Q: What does r2SCAN-D4//ωB97X-D3(BJ) give for gaseous Mo(NtBu)(OH)⁻ (triplet, anion of: (tert-butylimido)(hydroxo)molybdenum) (remark: the singlet is spin-contaminated, so the true gap is probably about twice this)?
A: The ΔE_elec(singlet − triplet) is 0.06 eV.

Q: What does TASK on r2SCAN geometries give for heavily Ta-doped In₂O₃ (Ia-3) with 3.12% substitution on the In sublattice (9.5×10²⁰ cm⁻³) (uncharged dopants in a regular array, each next to 6 oxygen atoms, r2SCAN lattice as before doping, point symmetry 2 at the dopant, SOC ignored) (remark: not checked against measurements; another form is close in energy, and other methods may prefer it)?
A: The Fermi level relative to the conduction band minimum in the rigid-band model of the undoped host with the same number of electrons is 1.593 eV and the electronic density of states at EF from the undoped band structure, rigidly filled with the same number of conduction electrons is 2.4e+21 per eV per cm³.

Q: What does DFT-HSE06 give for H at an interstitial site in sapphire (alumina) (charge 0, spin 1/2, about S6 symmetry, nucleus: Al with 6 O at 1.85 to 1.97 Å, 5.51 Å from the atom with the most spin, mean of 6 alike) (remark: this charge is never the stable one; the isotropic part lacks core polarization)?
A: The isotropic ²⁷Al HFCC is 1.21 MHz and the axial hyperfine coupling constant b of ²⁷Al with A∥ = a + 2b is 0.14 MHz.

Q: What does TASK give for a V_O + NH complex near the a-HfO₂/a-In₂O₃ interface (2.0 Å into the a-HfO₂ from interface 1) (remark: one site in one model; the passivant doesn't stay bonded at the defect; includes a wider rearrangement of the stack; the same calculation in HSE06 missed its lab check)?
A: The +4/+2 trap level above the valence band edge of amorphous In₂O₃ is 1.18 eV and the +2/0 trap level above the valence band edge of amorphous In₂O₃ is 1.09 eV.